Simulation summary

Yb2NiZnSn2 (Pmc21)
functional: r2SCAN meta-GGA
net moment: 0.00 μB/atom

Hf4MoTe4 (I4/m)
functional: r2SCAN meta-GGA
net moment: 0.00 μB/atom

TiTaP2 (R-3m)
functional: r2SCAN meta-GGA
bulk modulus: 140 GPa

Sc6GeC2Se3 (C2/m)
functional: r2SCAN meta-GGA
shear modulus: 70 GPa
Young's modulus: 171 GPa

ordered LiBaSr0.5Ca0.5SiN3 (C2/c)
functional: DD-r2SCANH with spin-orbit coupling
calculated band gap: 3.27 eV

Hf2Te (C2/m), NM calculation
functional: r2SCAN meta-GGA
density: 11.10 g/cm³
cohesive energy: 5.57 eV/atom
states at Fermi level: 0.414 per eV per atom

SmNi2Si2 (I4/mmm), (001) surface, no spin
functional: r2SCAN meta-GGA
surface energy: 1.78 J/m2

potassium β-gallate (KGa11O17)
functional: r2SCAN meta-GGA
calculated band gap: 3.24 eV

AgCuWS4 (I222)
functional: DD-r2SCANH with spin-orbit coupling
calculated band gap: 2.63 eV

ZrVIr (Amm2), (001)-oriented surface
functional: r2SCAN meta-GGA
surface energy: 2.56 J/m2

ScTi8O6 (P2/c)
functional: r2SCAN meta-GGA
energy of formation: -2.37 eV/atom

B10O9N4 (P-62m)
functional: r2SCAN meta-GGA
density: 1.83 g/cm³
energy above competing phases: 22 meV/atom
cohesive energy: 6.75 eV/atom

B3 beryllium monosulfide
functional: HSE06 hybrid DFT
calculated least direct gap: 6.81 eV
density: 2.38 g/cm³
measured: density 2.36 g/cm³ (ZnS type)

La3Pd3Sn2 (Cmcm)
functional: r2SCAN meta-GGA
remark: the magnetic order is undecided
net moment: 0.08 μB/atom

GeBr2 (Pnma), interstitial H
functional: the study of a defect (r2SCAN+rVV10, against HSE06's band edges)
defect's formation energy in mid-gap, under the growth that favours it: 1.86 eV
formation energy of interstitial H⁺ at the valence-band top: 1.08 eV

PbLa6HfO12 (R-3)
functional: HSE06 hybrid DFT
calculated least direct gap: 4.09 eV

CaMn2O4 marokite
functional: r2SCAN+U
bulk modulus: 127 GPa

Zr14NbAg2Hg2Sn (P4_2/m)
functional: r2SCAN+rVV10
volume: 21.2 Å³/atom

V3Re4Al (I4/mmm)
functional: r2SCAN meta-GGA
shear modulus: 134 GPa
Young's modulus: 348 GPa

Na3IrHg2Sn3 (P-62m)
functional: r2SCAN meta-GGA
energy of formation: -0.27 eV/atom

Rb2PbBr4 (Pbca)
functional: r2SCAN meta-GGA
electronic permittivity by r2SCAN: 3.27

La2ZnNiO6 (P2_1/c)
functional: HSEsol
energy of formation: -2.46 eV/atom

Sm2RuSi (Amm2)
functional: r2SCAN meta-GGA
energy of formation: -0.61 eV/atom

Bi2MgTe4 (R-3m)
functional: r2SCAN+rVV10
density: 6.94 g/cm³
energy above competing phases: 9 meV/atom
cohesive energy: 2.89 eV/atom

K5TlBi4S10 (R-3m), Va_Bi^0
functional: r2SCAN+rVV10
change of the net moment by a vacancy: 1 μB

rock-salt SrSe (Fm-3m), temperature: 300
functional: Boltzmann equation in r2SCAN+rVV10
mean lattice thermal conductivity at 300 K by the Boltzmann equation in r2SCAN: 17.72 W/(m K)
lattice thermal conductivity in its worst direction at 300 K by the Boltzmann equation in r2SCAN: 17.72 W/(m K)
ratio of the best direction's lattice thermal conductivity to the worst's at 300 K by the Boltzmann equation in r2SCAN: 1.00
mean width of the phonons, as a share of their frequency, at 300 K by the Boltzmann equation in r2SCAN: 0.66 %
share of the lattice thermal conductivity that is tunnelling between modes at 300 K by the Boltzmann equation in r2SCAN: 0.48 %

Cr2TiO8 (C2/m)
functional: HSE06 hybrid DFT
calculated band gap: 2.74 eV

Bi8Ge3O18 (Cc)
functional: r2SCAN meta-GGA
volume: 15.0 Å³/atom

Sc9Hf4Al7C16 (R3m), (0001)-oriented surface
functional: r2SCAN meta-GGA
remark: on the ScAl3 side of (0001), C next to Sc, H to C and Sc
barrier to splitting gaseous CH4 in r2SCAN: 0.96 eV
barrier to splitting adsorbed CH4 in r2SCAN: 1.20 eV
transition-state energy for splitting CH4 in r2SCAN: 0.96 eV

CaCoAlO4 (Pnma)
functional: r2SCAN meta-GGA
bulk modulus: 208 GPa

LuBeAlO4 (Pnma)
functional: r2SCAN meta-GGA
volume: 10.1 Å³/atom

ordered ZrFeGe0.5Si0.5 (Pmc2_1), (011)-oriented surface
functional: r2SCAN meta-GGA
surface energy: 2.13 J/m2